Simulation summary

crystal	space group	system	method	result
AlGaAu$_2$La	#119	-	r2SCAN	DOS at the Fermi level 0.44 per eV per atom
C$_{14}$H$_6$BiClN$_2$O$_4$	#2	-	r2SCAN+rVV10	C24 7.6 GPa; C25 1.1 GPa; C26 -2.3 GPa; C34 8.2 GPa; C35 9.9 GPa; C36 6.6 GPa
RhMnCaP$_2$	#119	-	r2SCAN	shortest P–P bond length 2.32 Å; shortest Mn–P bond length 2.40 Å; shortest Rh–P bond length 2.40 Å; shortest Ca–P bond length 3.05 Å
La3NiCu3	C2/m	-	r2SCAN	nickel electric field gradient (V$_{zz}$) -5.61 ×10²¹ V/m²; EFG asymmetry parameter η at the Ni site 0.89; modulus of the nickel nuclear quadrupole coupling e²Qq/h 22.0 MHz; highest Ni NQR frequency 12.3 MHz
C15H10ClNO	P-1	-	r2SCAN+rVV10	C24 0.1 GPa; C25 -0.1 GPa; C26 0.2 GPa; C34 -9.9 GPa; C35 -6.8 GPa; C36 1.4 GPa
Au$_4$Ti	#71	-	r2SCAN	net spin moment 0.16 Bohr magnetons per atom
OsV$_8$	#139	189Os Mössbauer spectrum	r2SCAN	osmium isomer shift δ$_{IS}$ (rel. to Ir-189 source) -1.63 mm/s
AlGaIr$_2$Fe$_2$Zr$_2$	#115	-	r2SCAN	4s-projected electron count per Ga site in the occupied bands 1.2; centroid of the occupied Ga 4s PDOS (E$_F$ = 0) -7.37 eV; 4p-projected electron count per Ga site in the occupied bands 2.6; centroid of the occupied Ga 4p PDOS (E$_F$ = 0) -3.42 eV; 3p-projected electron count per Al site in the occupied bands 2.4; centroid of the occupied Al 3p PDOS (E$_F$ = 0) -3.50 eV
C$_{11}$H$_8$IN$_3$O	#2	-	r2SCAN+rVV10	VB1–VB2 splitting 0.25 eV
Ca$_2$SrSbO$_6$	#148	-	r2SCAN	volume 14.7 Å³/atom
SrAu6Al	R-3m	-	r2SCAN	bare intraband plasma frequency ħω_p 4.56 eV; lowest principal unscreened plasma frequency 2.25 eV; plasmonic quality factor −ε$_1$/ε$_2$ at 633 nm 0.41; solar absorptivity of the opaque material 35 %; VLT (10 nm film) 25 %; bandwidth of hyperbolic dispersion 0.00 eV
RhZnRbF$_6$	#74	-	r2SCAN	2p-projected electron count per F site in the occupied bands 5.7; VBM-referenced center of mass of the occupied F 2p partial DOS -4.31 eV
La$_4$SbAs$_2$Se	#10	-	r2SCAN+rVV10	bare intraband plasma frequency ħω_p 3.19 eV; position of the lowest plasmon resonance 0.97 eV; width of the transparency window above the plasmon 0.28 eV; solar absorptivity of the opaque material 67 %; VLT (10 nm film) 48 %; bandwidth of hyperbolic dispersion 0.00 eV
La3AsSe6	Cmc21	-	r2SCAN+rVV10	convex hull distance ΔE$_{hull}$ 101 meV/atom; atomization energy per atom 4.93 eV atom⁻¹; density ρ 5.30 g/cm^3
Cr$_4$FeAgSe$_8$	#216	-	r2SCAN	4p-projected electron count per Se site in the occupied bands 4.7; VBM-referenced center of mass of the occupied Se 4p partial DOS -3.14 eV
InGa3Sn3	P63/m	-	r2SCAN	maximum ρλ over the transport axes 12.5 ×10⁻¹⁶ Ω m²
AuRbBr$_2$	#166	-	r2SCAN+rVV10	convex hull distance ΔE$_{hull}$ 164 meV/atom; atomization energy per atom 2.84 eV atom⁻¹; density ρ 3.84 g/cm^3; energy of formation including the spin-orbit interaction -0.912 eV atom⁻¹
RbCdNiCl6	C2	-	r2SCAN+U+rVV10	volume 28.4 Å³/atom
Na2CaSnAs2	Pmc21	-	r2SCAN+rVV10	calcium electric field gradient (V$_{zz}$) 2.53 ×10²¹ V/m²; EFG asymmetry parameter η at the Ca site 0.23; modulus of the calcium nuclear quadrupole coupling e²Qq/h 2.49 MHz; highest Ca NQR frequency 0.532 MHz; tin electric field gradient (V$_{zz}$) -14.1 ×10²¹ V/m²; EFG asymmetry parameter η at the Sn site 0.32
AuPt$_3$As$_8$	#148	-	r2SCAN	5d-projected electron count per Pt site in the occupied bands 8.7; centroid of the occupied Pt 5d PDOS (E$_F$ = 0) -4.72 eV; 5d-projected electron count per Au site in the occupied bands 9.3; centroid of the occupied Au 5d PDOS (E$_F$ = 0) -6.05 eV; 4s-projected electron count per As site in the occupied bands 1.7; centroid of the occupied As 4s PDOS (E$_F$ = 0) -11.67 eV
Zr3RhSe	Cmcm	-	r2SCAN	bare intraband plasma frequency ħω_p 2.92 eV; lowest principal unscreened plasma frequency 2.14 eV; position of the lowest plasmon resonance 16.54 eV; plasmonic quality factor −ε$_1$/ε$_2$ at 633 nm 0.05; solar absorptivity of the opaque material 45 %; VLT (10 nm film) 28 %
BaHfGeO5	C2/c	-	r2SCAN	density of states effective mass for electrons 0.48 m0; N$_c$ at room temperature 8.2e+18 cm^-3; energy offset of the second conduction band from the first 1.25 eV; effective hole mass 1.5 m0; m$_h$* (DOS) 7.6 m0; effective density of states in the valence band at room temperature 5.2e+20 cm^-3
Ta2VRu	P4/mmm	-	r2SCAN	tantalum electric field gradient (V$_{zz}$) 4.86 ×10²¹ V/m²; EFG asymmetry parameter η at the Ta site 0.46; modulus of the tantalum nuclear quadrupole coupling e²Qq/h 373 MHz; highest Ta NQR frequency 78.2 MHz; vanadium electric field gradient (V$_{zz}$) -2.60 ×10²¹ V/m²; EFG asymmetry parameter η at the V site 0.00
GaMnTa	#74	-	r2SCAN	Ta 5d projected DOS at the Fermi level (states/eV per Ta atom) 0.33; Mn 3d projected DOS at the Fermi level (states/eV per Mn atom) 0.41; Ga 4s projected DOS at the Fermi level (states/eV per Ga atom) 0.009; Ga 4p projected DOS at the Fermi level (states/eV per Ga atom) 0.096